compound & case & theory & remark & segregation energy from a substitutional site in bulk Al3Sc (negative if bound) [eV] \\
\hline
substitutional Si on the Al sublattice at the Σ3 (112)/[1-10] STGB in L1_2 Al3Sc & substituting on the most compressed Al site, one solute atom per 1.64 nm² & r2SCAN & not checked against measurements & -0.24 \\